Calculated properties

At the r2SCAN+rVV10 level, interstitial Pd in Mg3ZnTe4 (P-43m) shows a binding energy of one added Pd atom of -0.69 eV, a volume that one added Pd atom takes up of 7.7 Å³ and a change of the cell's net moment with one Pd atom added of 0.00 μB.
At the r2SCAN level, palladium at an interstitial site (Pdᵢ) in K2NiF4-type Ba₂O₄Zr shows a binding energy of one added Pd atom of -2.87 eV, a volume that one added Pd atom takes up of 16.1 Å³ and a change of the cell's net moment with one Pd atom added of 0.00 μB.
According to r2SCAN+rVV10, palladium at an interstitial site (Pdᵢ) in ordered InAs₀.₇₅P₀.₂₅ (P4̄3m, no. 215) has a binding energy of one added Pd atom of -0.77 eV, a volume that one added Pd atom takes up of 10.2 Å³ and a change of the cell's net moment with one Pd atom added of 0.00 μB.